Compound  Space group  Theory  Result
Ca2SnS2Se2  I4/mmm  GGA-PBEsol  atomic volume 26 Å3/atom
monoclinic Zr8Co4SnSb3  No. 8  PBEsol+DMFT  largest long-lived d-shell local moment in the paramagnetic state 0.134 μ_B; max. d-shell μ_inst 1.454 μ_B; ratio of the quasiparticle effective mass to the band mass 1.111